| formula | space group | method | formation energy per atom [eV atom⁻¹] |
|---|---|---|---|
| USiSe | I4/mmm, tetragonal | r²SCAN | -1.00 |
| Eu3Cu2P2N | I4/mmm, tetragonal | r²SCAN | -0.94 |
| NbBAs | P6_3/mmc, hexagonal | GGA-PBE | 0.56 |
| LiZrRhIn | F-43m, cubic | r²SCAN | -0.60 |
| chalcopyrite lithium gallium telluride | - | GGA-PBE | -0.63 |
| CaHgIn | P6_3/mmc, hexagonal | r²SCAN | -0.54 |
| Tl2Ba2Se3 | R-3m, rhombohedral | r2SCAN+rVV10 | -1.53 |
| Ca2Tb3Si3 | P6_3/mcm, hexagonal | GGA-PBEsol | -0.59 |
| AgNiF3 | R-3, rhombohedral | r²SCAN | -1.79 |
| ReZn | R-3m, rhombohedral | r²SCAN | 0.01 |
| Sr2TiReO6 | Fm-3m, cubic | r2SCAN+U | -2.94 |
| Ag3MnV2O8 | P-1, triclinic | r2SCAN+U | -1.64 |